{"compound": "beta-Ge3N4", "space_group": "P63/m", "method": "GGA-PBE", "computed maximum gap around the Fermi energy [eV]": 2.288, "computed occupied-unoccupied gap [eV]": 2.288}
{"compound": "hexagonal MoSSe", "space_group": "P-6m2, No. 187", "system": "P_Se, under +2% of biaxial strain in the (0001) plane, 1 in 8", "method": "rev-vdW-DF2", "ΔE_sub [eV]": 1.2}
{"compound": "rocksalt YbS", "system": "(001) face, 14.1 Å film", "method": "HSEsol", "remark": "4f levels left out", "computed min. direct gap [eV]": 2.784}
{"compound": "monoclinic Ti2LaKO6", "space_group": "Cm, No. 8", "system": "In_Ti (site 2 of 2), 1 in 6", "method": "GGA-PBE", "ΔE_sub [eV]": 6.7}
{"compound": "rhombohedral HgCdSSe", "space_group": "R3m, No. 160", "system": "(11-20) face, 6.5 Å film", "method": "HSE06", "CBM depth below vacuum [eV]": 4.3}
{"compound": "hexagonal Pd2ThH2", "space_group": "P6/mmm, No. 191", "system": "(11-20) face, 4.6 Å film", "method": "MACE-MPA-0 (machine-learned potential)", "surface energy [J m⁻²]": 0.8}
{"compound": "trigonal AlGaP2", "space_group": "P3m1, No. 156", "system": "Sn_P (next to 3 Al and 1 Ga), 1 in 18", "method": "GGA-PBEsol", "ΔE_sub [eV]": 2.8}
{"compound": "trigonal NbTaC", "space_group": "P3m1, No. 156", "system": "neutral Ta_i, 27-atom cell", "method": "PW91", "density of states within about 0.4 eV of the Fermi energy [states/eV per atom]": 0.405}